vdW-DF2 run on monoclinic Ga2In2Se3Te (No. 6), nanosheet, layer count 3 (remark: doubtful) finished: electron affinity = 5.66 eV
TASK run on Nb2Sn3S6Se4 (Cm), sheet, 1 layer finished: computed smallest direct gap = 0.484 eV
r2SCAN run on rhombohedral AlBi3Cs3Ga2H3 (No. 146) finished: density = 5.472 g/cm³, mean distance to the nearest neighbour = 2.229 Å, lattice constant a = 7.909 Å, lattice constant c = 20.08 Å, mean distance from Al to its nearest neighbour = 1.645 Å
r2SCAN+rVV10 run on monoclinic Cu2HgIn2S5 (copper mercury indium sulfide) (No. 8), (010) face, d_slab = 7.9 Å finished: electron affinity = 4.43 eV
PBEsol+DMFT run on orthorhombic ZrNbSb (zirconium niobium antimonide) (No. 62) finished: largest lasting moment of a d shell in the paramagnet = 0.063 μB, largest instantaneous moment of a d shell = 1.722 μB, mass enhancement of the quasiparticles = 1.054
r2SCAN run on tetragonal ScTiGe (scandium titanium germanide) (No. 129) finished: lattice constant a = 3.905 Å, lattice constant c = 7.301 Å, density = 4.937 g/cm³, mean distance to the nearest neighbour = 2.767 Å, mean distance from Ge to its 9 nearest neighbours = 2.791 Å
HSE06 run on (110)-oriented tetragonal Ti-Hg compound TiHg surface (No. 123), d_slab = 12.7 Å (remark: doubtful: it includes the strain energy of another functional's geometry) finished: surface energy = 1.27 J/m2
r2SCAN run on (100)-oriented tetragonal Ti-In-Sn compound Ti5In2Sn surface (No. 139), d_slab = 4.1 Å finished: mean distance to the nearest neighbour = 2.822 Å, distance between the film's outermost nuclei = 2.557 Å, shortest distance between two atoms = 2.723 Å
r2SCAN-L run on tetragonal Pt-Ni-Al compound Pt3NiAl4 (No. 123), V_{Ni}^0 defect, calculated in a cell of 32 atoms finished: density of states within about 0.4 eV of the Fermi level = 0.381 states/eV per atom
SCAN run on monoclinic Ge3O8Zr (No. 3) finished: mean electron mass = 0.38 m_e
r2SCAN run on trigonal Sr-Ag-In compound SrAg6In4 (No. 143) finished: density of states within about 0.4 eV of the Fermi level = 0.370 states/eV per atom
r2SCAN run on rhombohedral RaSrBr4 (radium strontium bromide) (No. 166), Bi_{Sr} defect, 1 in every 4 substituted finished: substitution energy = 6.62 eV
MEAM (force field) run on orthorhombic Mn-Fe-Co compound MnFe3Co (No. 65) (remark: without LO-TO splitting) finished: top optical phonon = 296 cm-1
PBEsol run on UNi2P2 (I4/mmm), (100) surface, 5.6 Å film (remark: doubtful) finished: net moment = 0.25 μB/atom
PBEsol+DMFT run on orthorhombic VNbO4 (vanadium niobium oxide) (No. 51) finished: largest lasting moment of a d shell in the paramagnet = 1.553 μB, largest instantaneous moment of a d shell = 2.016 μB
r2SCAN run on (100)-oriented monoclinic Mo-Rh-Pt compound Mo2Rh2Pt5 surface (No. 12), d_slab = 16.5 Å finished: work function = 5.02 eV